Computed values

r2SCAN+rVV10 predicts that a cadmium-on-silver substitution (CdAg) in AgCuFe₂O₄ in P6̄m2, #187 (1 of 4 replaced) (remark: doubtful: it includes the strain energy of another functional's geometry) has a substitutional energy of -0.2 eV.

r2SCAN gives the La₂GaAl₂Ge (112̄0) surface in P6̄m2, #187 (8.6 Å thick layer) a work function φ of 3.8 eV.

r2SCAN+SOC gives the Ba₃Pd₄Zn₄ (001) surface in I4̄3m, #217 (7.9 Å thick layer) a work function φ of 3.7 eV.

BLYP gives A15 Mo3Ge in Pm-3n an electronic density of states near the Fermi level (within about 0.4 eV) of 0.519 states/eV per atom.

PBEsol+SOC predicts that the V₂Mo₂Al₃ (0001) surface in R3̄m, #166 (18.4 Å thick layer) has an electronic density of states near the Fermi level (within about 0.2 eV) of 0.790 states/eV per atom.

PBEsol gives the Ti₆C₃O₂ (110) surface in C2/m, #12 (8.7 Å thick layer) a surface energy σ of 2.9 J m⁻².

LDA gives neutral lanthanum on the gold site (LaAu) (site 2 of 3) in LaAu₆ in C2/c, #15 (supercell of 28 atoms) an electronic density of states near the Fermi level (within about 0.4 eV) of 0.388 states/eV per atom.

HSE06 predicts that the Pt₄NiCu₄ (001) surface in I4/mmm, #139 (7.3 Å thick layer) has a work function φ of 5.0 eV.

HISS predicts that the MgCd₂HgTe₄ (112̄0) surface in R3m, #160 (4.6 Å thick layer) has a CBM depth below vacuum of 3.2 eV.

vdW-DF-cx gives a cadmium-on-vanadium substitution (Cd_{V}) in TiVCl₆ in C2/m, #12 (1 of 4 replaced) a net magnetic moment of the simulation cell (spin only) of 3 μB and a max. atomic spin moment ms of 2.308 μB.

r2SCAN gives the Pb₄SnSe₄Te (010) surface in Cm, #8 (8.7 Å thick layer) a surface energy σ of 0.3 J m⁻².

PET-MAD-S 1.6 (machine-learned potential) predicts that PbGeSi₃ in Imm2, #44 has a formation energy per atom of 0.2 eV per atom.